Calculated properties

With LAK, we obtain for Cs3KAg4F12 (P422, No. 89) (remark: doubtful: it includes the strain energy of another functional's geometry) a heat of formation of -2.2 eV atom⁻¹.

Calculations on the (110) surface of Ti3Fe2Pd (P4/mmm) (6.1 Å film) with r²SCAN+rVV10 yield an E_surf of 2.6 J m-2.